Calculated properties

formula, system, theory, remark, result
reaction Ru(acac)2(CO)2* → Ru(acac)2(CO)* + CO* on Ru(0001) precovered with 5.0 O per nm², "1.59 nm² cell, acac: acetylacetonate", harmonic transition-state theory on rev-vdW-DF2, "this method missed its lab check on clean surfaces' barriers; any barrier to entering the layer is left out; may be too fast, as any rise to the separated fragments isn't counted", "log₁₀ of the reaction probability per gas-surface collision at 300 °C, without blocking by the layer 0.0"
surface reaction Al(CH3)3_ads → Al(CH3)2_ads + CH3_ads on Mo(321) with an Al precoverage of 5.4 × 10¹⁴ atoms/cm², lateral cell area: 1.11 nm², harmonic transition-state theory on rev-vdW-DF2, "this method missed its lab check on clean surfaces' barriers; the barrier may be too low, as DFT didn't follow the whole path; may be too fast, as any rise to the separated fragments isn't counted", log10 of the reactive sticking coefficient at 300 °C 0.0
decomposition of surface-bound CH3CH2I to surface-bound C2H5 and I on Rh(111) with 6.0 coadsorbed Cl atoms per nm², lateral cell area: 1.01 nm², harmonic transition-state theory on RPBE//rev-vdW-DF2, any barrier to entering the layer is left out, "log₁₀ of the reaction probability per gas-surface collision at 300 °C, without blocking by the layer -14.8"